DFT results

formula	symmetry	system	theory	result
Ga6P5Sb	Cm	V_P^{0} (site 1 of 3), vs. pure elements, 36 atoms/cell	DFT (PBEsol)	formation energy 2.65 eV
AlCu6Mg	Amm2	-	DFT (PBEsol)	density of states within about 0.4 eV of the Fermi level 0.296 states/eV per atom
PdTe4	P-1	V_Pd^{0}, 30-atom supercell	OFR2	density of states within about 0.4 eV of the Fermi level 0.530 states/eV per atom
Ni7Ir	Fm-3m	In_Ir, substitution level 1/4	r2SCAN meta-GGA	density of states within about 0.4 eV of the Fermi level 1.093 states/eV per atom; spin polarisation near the Fermi level -67.48 %; largest spin moment on one atom 0.934 μB